Computed values

tetragonal GaPt2Sc (P4/mmm) by r2SCAN meta-GGA => formation energy per atom -1.01 eV atom⁻¹
monoclinic ScAlGe2O7 (C2) by DFT (PBEsol) => formation energy per atom -2.48 eV atom⁻¹